- ordered In0.5Al0.25Ga0.25Se0.5Te0.5 (Pm), sheet, 1 layer: HSE06@PBE (remark: doubtful) ionization potential 6.05 eV
- (110) chalcopyrite CuGaS2 surface, 7.6 Å film: HSEsol ionization potential 6.22 eV
- (100) Li2AgAlN2 surface (Pmn21), 9.7 Å film: LDA (remark: doubtful: the cells may differ in a second way, such as a distortion that only some of them made, so their differences needn't come from the stated change) ionization potential 3.04 eV
- PbSb2Te4 (R-3m), sheet, 1 layer: LDA ionization potential 5.31 eV
- (110) chalcopyrite ZnSnAs2 surface, 4.1 Å film: HSE06 ionization potential 5.53 eV
- ordered Sn0.5Ge0.5SSe (Pm), sheet, 2 layers: HSE06@PBE (remark: doubtful) ionization potential 6.61 eV
- BiSb5Se9, sheet: PBEsol ionization potential 5.48 eV
- In2GaSe3 (P1), sheet, 2 layers: r2SCAN ionization potential 5.83 eV
- WSSe (Cm), sheet, 1 layer: PBE+D3(BJ) ionization potential 5.32 eV
- (010) ordered Sn0.5Si0.5O2 surface (Cmmm), 9.7 Å film: PBE ionization potential 6.80 eV
- ferroelectric LiNbO3 (R3c), (11-20) surface, 10.4 Å film: r2SCAN ionization potential 6.99 eV
- (10-10) wurtzite AlAs surface (P63mc), 6.9 Å film: PBE+D3(BJ) ionization potential 5.30 eV [expt.: AlAs (F-43m): ionisation energy = 6 eV]